First-principles data

crystal	space group	case	functional	remark	result
a 3-atom Ir cluster on bare WC(0001), ending in W	-	lowest form found, unreacted with the surface	r2SCAN+rVV10	this method missed its lab check	energy gain per atom on clustering of isolated adatoms (positive if clustering is favorable) 0.22 eV; reaction energy for cluster(N) → cluster(N−1) + isolated adatom, all adsorbed 0.64 eV; E/atom above the bulk metal 0.02 eV; E_bind per atom, free-atom reference (positive = stable) 7.56 eV
amorphous InGaZnO4 with 6.9 OH per nm²	-	Cl atom (bonded to B; accepting 2 H bonds from O) of intact adsorbed BCl3, coverage 0.86 per nm²	r2SCAN ΔSCF on r2SCAN+rVV10 geometries	not checked against measurements; one small patch, and a learned potential made the glass; the surface is metastable, as it has a lower form; a bond of the surface opens	Cl 2p3/2 binding energy shift relative to Cl bonded to B in gas-phase BCl3 -2.77 eV; initial-state contribution to the chlorine 2p3/2 chemical shift from chlorine bonded to boron in BCl3 vapour -1.17 eV; final-state component ΔE_final of the Cl 2p3/2 shift from Cl bonded to B in BCl3 gas -1.60 eV
anatase (TiO2)	-	In diffusing interstitially, path: the lowest for long-range travel, charge +3	r2SCAN	not checked against measurements	migration energy barrier 0.90 eV; ΔVm (> 0 if the migration barrier rises under compression) -5.6 Å3; slope of migration energy vs. tensile biaxial strain in the (001) plane 98 meV/%; (∂Em/∂ε)_min over orientations, uniaxial stress along [100], tension positive -87 meV/%; max. dE_m/dε over orientations (uniaxial stress ∥ [100], tensile ε > 0) 167 meV/%
polar orthorhombic Pca2₁ ZrO2 with Al on an Zr site paired with a vacant O site at the 180° domain wall on (010)	-	with the tetragonal pattern reversed and the polar layers in register, which is locally Pbca, charge +1, defect at (0, 0, 0) and (-0.25, -0.25, 0.25) of the non-polar parent's cell, 3-fold O site, one defect per 54 Å² of wall	r2SCAN+rVV10	not checked against measurements; uncorrected for its images' field, which can attract the wall	Eb to the domain wall (positive if attractive) 0.038 eV; absolute domain-to-domain energy difference of the defect 0.001 eV
clean silicon (001) 2×1 surface with SB steps of the rebonded type	-	reaction AsH3(g) → AsH2* + H* (dissociative adsorption) at the two atoms of the upper terrace's last dimer (bare Si and bare Si), 4.73 nm² cell	HSE06-D3(BJ)//r2SCAN+rVV10	not checked against measurements; the steps were kept buckled, though a level form with spins is lower in some methods	adsorption energy prior to reaction, negative for binding -1.01 eV; ΔE_rxn from the separated reactants to the product -2.49 eV
isolated slab with 5 metal-atom layers built from bulk non-polar Pbcn ZrO2 in the (111) orientation	-	indexed on a 5.0 × 5.6 × 5.2 Å cell, with 2 × (O replaced by NH) on each face per 48 Å² cell	r2SCAN+rVV10	not checked against measurements; the Pbcn crystal isn't quite a minimum; it may have no barrier to the lower form; sensitive to the arrangement of H; only metastable	magnitude of the vacuum-level step across the film 0.01 eV; change in ionization potential relative to the bare film (from the bulk VBM, averaged over both surfaces) -0.32 eV
gaseous cyclo[C(CCH2)CHCHCHCH]	-	10 Pa in 100 Pa of N2	unimolecular rate theory on CCSD(T)//PBE0-D3(BJ)	the same calculation in ωB97M-V missed its lab check on main-group rates; faster routes may be missing	common logarithm of the upper bound to the total one-step unimolecular thermal decomposition rate in s⁻¹ at 100 °C -31.2; common logarithm of the upper bound to the total one-step unimolecular thermal decomposition rate in s⁻¹ at 200 °C -21.0; common logarithm of the upper bound to the total one-step unimolecular thermal decomposition rate in s⁻¹ at 300 °C -14.3; common logarithm of the upper bound to the total one-step unimolecular thermal decomposition rate in s⁻¹ at 400 °C -9.6; minimum possible temperature for the overall single-step unimolecular decomposition rate to reach 0.01 s⁻¹ 665 °C
gas-phase ion-pair formation e⁻ + CuCp(NCMe) → Cu(NCMe)⁺ + Cp⁻ + e⁻	-	NCMe: acetonitrile	r2SCAN-D4//ωB97X-D3(BJ)	not checked against measurements	reaction threshold energy from thermochemistry at 0 K 7.63 eV
gaseous LuCl2	-	name: lutetium dichloride	B2GP-PLYP-D3(BJ)//ωB97X-D3(BJ)	not checked against measurements	ionisation energy (vertical) 7.12 eV; adiabatic ionisation potential (AIP) 7.01 eV; E(neutral) − E(anion) with both at the neutral equilibrium geometry 1.53 eV; adiabatic electron affinity (AEA) 1.72 eV; anion vertical electron detachment energy (VEDE) 1.80 eV
a rearranged form of amorphous HfO2 with F, after adsorbing 0.8 HF per nm²	-	1.20 nm² cell	rev-vdW-DF2//r2SCAN+rVV10	one patch of a glass that a learned potential made	ΔE_vac vs. the unmodified surface (referenced to the potential deep in the slab) -0.23 eV
a-Si3N4 slab terminated by NH2 (4.3 nm⁻²) and NH (4.3 nm⁻²)	-	reaction Ru(tmm)(CO)3 → Ru(tmm)(CO)2* + CO (Ru(tmm)(CO)3 = tricarbonyl(trimethylenemethane)ruthenium) at a full inhibitor layer of butyltrihydroxysilane (bound by Si(nBu)(OH)3 + NH2* → SiC4H11O3* + NH3; 3.4 per nm²), 1.16 nm² cell, gas at 10 Pa	transition-state theory on ωB97M-V//r2SCAN+rVV10	not checked against measurements; from a constrained structure, not a true saddle; its edge-sharing tetrahedra may be unusually reactive; one patch of a glass that a learned potential made; the final products' energy is unknown; the slab has a lower form; with estimated vibrations	lg(r_net / s⁻¹) per site, competing pathways excluded, T = 150 °C -42.1; lg(r_net / s⁻¹) per site, competing pathways excluded, T = 250 °C -34.1; lg(r_net / s⁻¹) per site, competing pathways excluded, T = 350 °C -28.6
the gas-phase ion-pair formation e⁻ + Ru(CO)(NH3) → Ru(CO)⁻ + NH3⁺ + e⁻	-	-	PBE0-D3(BJ)//ωB97X-D3(BJ)	not checked against measurements	reaction threshold energy from thermochemistry at 0 K 10.21 eV
ferroelectric LiTaO3	-	point defect F_i	DD-RSH-CAM	the guest may have taken a host atom's site	distance between F and its nearest neighbor Li in the +5 charge state 1.98 angstrom; distance between F and its nearest neighbor Li in the +3 charge state 2.06 angstrom; distance between F and its nearest neighbor Li in the +2 charge state 2.08 angstrom; distance between F and its nearest neighbor Li in the +1 charge state 2.06 angstrom
reaction Ir(acac)(CO)2(g) → Ir(s) + 3/2 C2H2(g) + 4 CO(g) + 2 H2(g)	-	acac: acetylacetonate	r2SCAN+rVV10//rev-vdW-DF2	this method missed its lab check, putting depositions too far uphill	E_elec(products) − E_elec(reactants) 8.64 eV; ΔrG at 200 °C, pi = 1 bar for every gas 3.30 eV; ΔrG at 300 °C, pi = 1 bar for every gas 2.36 eV; ΔrG at 400 °C, pi = 1 bar for every gas 1.42 eV
near-interface Ti_In plus H in an a-HfO2/a-In3GaZn2O8 stack	-	3.1 Å into the amorphous In3GaZn2O8 from interface 1	HSE06	one site in one model; not checked against measurements	E_bind of H (isolated-atom reference, positive = stable against loss of the atom), EF at the amorphous In3GaZn2O8 VBM 4.84 eV; detachment energy of hydrogen as a free atom when the Fermi level lies at midgap of amorphous In3GaZn2O8 3.71 eV; Eb(H) at EF = EC of a-In3GaZn2O8 (vs. free H atom, Eb > 0 means bound) 2.58 eV
tetragonal (P42/nmc) Hf0.5Zr0.5O2 with Si on 6.25% of the cation sites	-	clamped to the polar phase's (111) plane at +1% biaxial strain, in its own lowest orientation, one quasi-random Hf15Zr15Si2O64 cell	PBEsol	not checked against measurements; the tetragonal cell is distorted, and is tetragonal only on average	mean optical dielectric constant 5.20
reaction Ru(acac)2(CO)2(g) + 2 Al(CH3)3(g) → Ru(s) + 2 Al(acac)(CH3)2(g) + 3/4 Hacac(g) + 1/4 CO2(g)	-	Hacac: acetylacetone (enol), acac: acetylacetonate	ωB97M(2) with measured sublimation enthalpies	the same calculation in ωB97M-V missed its lab check	reaction enthalpy at 298 K -4.17 eV
Mg-doped polar orthorhombic ZrO2 (Pca2₁) with Mg on 3.12% of cation sites and charge-compensating vacancies on 1.56% of O sites	-	(111) film at +2% biaxial strain, one quasi-random Zr31MgO63 cell	PBEsol	not checked against measurements	orientationally averaged static dielectric constant, clamped cell 29.4; ε⊥ (static, normal to the film plane, fixed strain) 28.8; mean optical dielectric constant 5.42; εaa(0) at fixed strain, a being the long axis 23.5; ε22^S (static) 32.0; static dielectric constant along the polar c axis at fixed strain 32.7
methylated amorphous SiO2 (a model of SiOCH), with 2.8 Si-CH3 and 1.4 OH per nm²	-	reaction O-H* + PCl3 → O-PCl2* + HCl, 1.45 nm² cell, gas at 10 Pa	transition-state theory on r2SCAN+rVV10	this method missed its lab check on sticking probabilities; one patch of a glass that a learned potential made; the slab may have a lower form	Ea(from adsorbed state, 250 °C) in the Arrhenius rate law 1.39 eV; log10 of the attempt frequency for reaction from the adsorbed state in s⁻¹ at 250 °C 11.6; log10(k/s⁻¹) from the adsorbed state at 250 °C -1.8; log10(k_rev/s⁻¹) at 250 °C -3.5; log10 of the reaction probability per impingement at T = 250 °C -14.1
amorphous In-Zn mixed oxide with a molar In-to-Zn ratio of 1:2	-	O atom (bonded to 2 In and 2 Zn at 1.92 to 2.20 Å), defect-free, quenched sample 2	r2SCAN with semicore states	such values missed their lab check; a learned potential made the glass	¹⁷O quadrupolar coupling constant C_Q -3.90 MHz
Cu(111) with adsorbed cyclo-CH2CH2CH2CHCH2CH2CHCH	-	-	r2SCAN+rVV10//rev-vdW-DF2	the same calculation in rev-vdW-DF2 missed its lab check	formation energy ΔEf with respect to gaseous CH4 and H2 8.01 eV
gaseous HfF3(NH3)⁺	-	singlet, cation of: amminetrifluorohafnium	ωB97X-D3(BJ)	-	stockholder (Hirshfeld) charge on Hf 1.20 e; Hirshfeld net atomic charge on each fluorine -0.22 e; stockholder (Hirshfeld) charge on the ammine group 0.46 e
gaseous SiH3(OSiMe3)	-	name: (trimethylsiloxy)silane	ωB97X-D3(BJ)	-	zero point energy (ZPE) 3.858 eV
Mo adatom on Mo(321) (bcc)	-	ideal cut	r2SCAN	this method missed its lab check	energy barrier to migration parallel to [-111] 0.67 eV; Ea (E_f + Em) for diffusion along [-111] 1.30 eV; migration energy Em for motion across [-111] 1.63 eV; defect formation energy plus migration barrier across [-111] 2.26 eV
the gas-phase dissociation ReOF4 → ReOF3 + F	-	-	r2SCAN-D4//ωB97X-D3(BJ)	not checked against measurements	bond dissociation energy (BDE) at 0 K 4.96 eV
gaseous FeH2(CO)	-	name: carbonyldihydridoiron	ωB97M-V//ωB97X-D3(BJ)	a ground state's spin is unsure	cation relaxation energy (E_rearranged − E_neutral geometry) -2.69 eV
AlN(10-10) with 1 ML NH2 atop surface Al and 1 ML H atop surface N (one per site)	-	band of the rock of CH3 bonded to N (mixed with the rock of CH3 bonded to C; skeletal bend at N bonded to two C and Hf; the 3rd highest in wavenumber of 3 such; one mode per cell) at the reacting site after the step N-H* + Hf(NEtMe)4 → N-Hf(NEtMe)3* + HNEtMe, 0.9 nm² cell	rev-vdW-DF2	the product may have lower forms	harmonic normal-mode frequency 545 1/cm
rutile-type TiO2 with 2 Sc and 1 W substituted on the Ti sublattice per 8-formula-unit cell	-	lowest arrangement found, stress-free, space group Imm2, the ideal rutile cell's axes a ≤ b, single domain at 0 K and fixed strain	r2SCAN+rVV10 with PBEsol's Born charges and ε∞	this method missed its lab check; the cell is polar, so this may be a frozen ferroelectric's response; undoped rutile TiO2 comes out much too soft	ΔD/(ε0 ΔE) along c between E = ±1 MV/cm 110; change in c-axis polarization from 0 to 1 MV/cm 9.63 μC cm⁻²; dielectric energy density at an applied field of 1 MV/cm in the c direction 4.71 J/cm³
4H-SiC	P63mc	interstitial N, net spin 0 μB at charge +1 and 1 μB at charge 0	HSE06	-	generalized coordinate change ΔQ, charge states +1/0 0.80 amu^½ Å; ΔR_max between charge states +1 and 0 0.08 angstrom
interstitial O at the Al3Sc(111)/Ti-terminated TiN(111) coincidence interface	-	one solute atom per 0.87 nm², matched at 1:4 surface cells, rotated by 0°, TiN strained by -3.4% and -3.4%	PBEsol	not checked against measurements; an idealized interface, with no sites tried inside the TiN	minimum segregation energy over all sites, referenced to an interstitial site in bulk Al3Sc (negative = attractive) -0.46 eV
an As dangling bond (backed by two Ga and one In) with O in place of the As near the interface of Al2O3 on In0.5Ga0.5As(110)	-	0.6 Å into the In0.5Ga0.5As from interface 1, the upper (110) face of In0.5Ga0.5As against Al2O3	HSE06	one site in one model	total spin magnetization in charge state 0 0.00 μ_B; nearest-neighbor distance of the O atom, to Ga, charge state 0 1.794 angstrom; IAO-based partial atomic charge on O at total charge 0 -0.83 e
gas-phase reaction Sc(SiMe3)Cl2 → ScCl2 + SiMe3	-	-	a collision-limit estimate on PBE0-D3(BJ)	not checked against measurements	log₁₀ of the upper-bound high-pressure-limit rate coefficient in s⁻¹ at 200 °C -5.0; log₁₀ of the upper-bound high-pressure-limit rate coefficient in s⁻¹ at 300 °C -0.9; log₁₀ of the upper-bound high-pressure-limit rate coefficient in s⁻¹ at 400 °C 1.9